First-principles data

HSE06 on r²SCAN geometries predicts that an O atom (bonded to 3 Ga; 2.62 Å from the defect) at an O vacancy (charge +2; the missing O was bonded to 2 Ga and 1 Zn; nearest metals Ga at 1.6 Å, Ga at 2.4 Å, Zn at 2.7 Å, Ga at 3.0 Å and Ga at 3.5 Å) in amorphous 1:4:1 indium-gallium-zinc oxide (remark: such values missed their lab check; a learned potential made the glass; includes a lasting rearrangement of the glass) has a ¹⁷O quadrupolar coupling constant C_Q of 7.06 MHz. DFT (r2SCAN) gives an O atom (bonded to 2 In and 2 Zn at 1.98 to 2.21 Å) in indium zinc oxide (amorphous, 2 In per 1 Zn) (pristine, quenched model 5) (remark: such values missed their lab check; a learned potential made the glass) a ¹⁷O quadrupolar coupling constant C_Q of 1.97 MHz and a quadrupolar asymmetry of 0.78. LAK on r²SCAN geometries gives an O atom (bonded to 1 In and 2 Ga; 3.51 Å from the defect) at an O vacancy (charge +2; the missing O was bonded to 4 In; nearest metals In at 2.2 Å, In at 2.4 Å, In at 2.6 Å, Ga at 2.7 Å and In at 2.8 Å) in amorphous 2:3:1 indium-gallium-zinc oxide (remark: such values missed their lab check; a learned potential made the glass; the sign means little, as η is near 1) a ¹⁷O quadrupolar coupling constant C_Q of 3.66 MHz. HSE06 on r²SCAN geometries predicts that an O atom (bonded to 1 In and 2 Ga at 1.88 to 2.14 Å) in indium gallium oxide (amorphous, 2 In per 1 Ga) (pristine, quenched model 7) (remark: such values missed their lab check; a learned potential made the glass) has a ¹⁷O quadrupolar coupling constant C_Q of 5.94 MHz. HSE06 on r²SCAN geometries gives an O atom (bonded to 3 Ga; 3.68 Å from the defect) at an O vacancy (charge +2; the missing O was bonded to 3 Ga; nearest metals Ga at 1.9 Å, Ga at 2.2 Å, Ga at 2.6 Å, In at 2.8 Å and Ga at 3.1 Å) in amorphous In-Ga oxide (In:Ga = 1:2) (remark: such values missed their lab check; a learned potential made the glass; includes a lasting rearrangement of the glass) a ¹⁷O quadrupolar coupling constant C_Q of 4.04 MHz. HSE06 on r²SCAN geometries gives an O atom (bonded to 2 In and 1 Ga; 3.27 Å from the defect) at an O vacancy holding two H (charge 0; as two H on metals; the missing O was bonded to 2 In and 1 Ga; nearest metals Ga at 2.0 Å, In at 2.0 Å, In at 2.2 Å, Ga at 3.2 Å and Ga at 3.4 Å) in amorphous 3:2:1 indium-gallium-zinc oxide (remark: such values missed their lab check; a learned potential made the glass) a ¹⁷O quadrupolar coupling constant C_Q of 5.96 MHz. DFT (r2SCAN) gives an O atom (bonded to 2 Ga and 1 Zn; 3.60 Å from the defect) at interstitial H (charge -1; as a hydroxyl; nearest metals Zn at 2.5 Å, Ga at 2.5 Å, Zn at 2.6 Å, Ga at 2.8 Å and Ga at 3.0 Å) in gallium zinc oxide (amorphous, 5 Ga per 1 Zn) (remark: such values missed their lab check; a learned potential made the glass; metals trap two of the electrons) a ¹⁷O quadrupolar coupling constant C_Q of 6.15 MHz and a quadrupolar asymmetry of 0.59. LAK on r²SCAN geometries gives an O atom (bonded to 2 Ga and 2 Zn; 2.63 Å from the defect) at interstitial H (charge -1; as H on metal; nearest metals Ga at 1.6 Å, Zn at 2.3 Å, Zn at 2.4 Å, Ga at 2.7 Å and Zn at 3.1 Å) in amorphous 1:3:2 indium-gallium-zinc oxide (remark: such values missed their lab check; a learned potential made the glass; usually not the lowest form at this charge) a ¹⁷O quadrupolar coupling constant C_Q of 3.06 MHz.